r2SCAN predicts that a single B atom inserted into amorphous W₂N (in one cell, at the highest saddle of the easiest endless path, with nearby atoms W 2.05, W 2.12, W 2.14, W 2.17, W 2.21 Å away) (remark: a learned potential made the glass) has an AIM charge of B of -0.94 e, a B partial volume (approx.) of 8.1 Å³ and a displacement of the most displaced host atom (W) of 0.41 Å.
r2SCAN predicts that B hopping between interstitial positions in orthorhombic ZrSi₂ [No. 63] (at rest B takes a site of Si and pushes that atom out, at the highest saddle for diffusion along [001], B next to 2 Si, host Si displaced off the lattice sites) has a partial charge on boron from Bader analysis of -1.98 e and a B Bader volume of 14.1 Å³.
r²SCAN on r²SCAN+rVV10 geometries predicts that a B atom (bonded to 3 Cl, and to N of the surface) of intact adsorbed BCl3 on AlN(10-10) slab with each top Al terminated by a single NH₂ and each top N by a single H (coverage 1.08 per nm²) has a Bader atomic charge q(B) in the electronic ground state of 2.09 e, a Bader charge of B with the core hole (hole charge included) of 0.73 e and a core-hole-induced increase in the adsorbate's Bader electron count (overestimates CT) of 0.59.
r2SCAN gives B on Ru's site in amorphous Ru72B28 (mean over sites) (remark: a learned potential made the glass) an atoms-in-molecules (AIM) charge on B of -0.04 e, a Bader volume of B of 7.5 Å³, an on-site magnetic moment of B of 0 μB and a nearest-neighbour distance from B of 2.00 Å.